Calculated properties

When trigonal MgHg2STe2 (P3m1) is calculated with vdW-DF-cx, the E_form is -0.51 eV/atom.
We ran DFT-PBEsol on cubic Mn3Ga (Fm-3m) and found that its magnetization M is 0.01 Bohr magnetons per atom. In experiments on Mn3Ga (cubic D0_3, Fm-3m), the saturation moment per atom is 0.133 μB (film, 300 K, on V-buffered MgO, possible atomic disorder).
We ran HSE06+BSE on RbTaF6 (R-3m) and found that its exciton binding energy (lowest direct state) is 4.271 eV, its lowest bright exciton energy is 4.742 eV, its optical reflectance for 589 nm light is 4.034 % and its refractive index n (λ = 589 nm) is 1.503.
When Sc9Al3N2 (P-3m1) is calculated with DFT-HSE06, the density of states N(E) averaged over approximately E_F ± 0.4 eV is 0.642 states/eV per atom.
We ran MGGAC on tetragonal PbGe3 (P-4m2) and found that its density of states N(E) averaged over approximately E_F ± 0.2 eV is 0.018 states/eV per atom.
We ran rev-vdW-DF2 on tetragonal Ag2Bi2O2SSe (P4mm) (remark: without LO-TO splitting) and found that its highest-frequency Γ mode without LO–TO splitting is 409 cm-1.
When orthorhombic Ga5Al3P8 (Amm2) is calculated with DFT-PBEsol, the calculated direct gap E_g,dir is 1.468 eV.
When W2Nb (Cmcm) is calculated with DFT-HSE06, the volume per atom is 16.4 Å³/atom.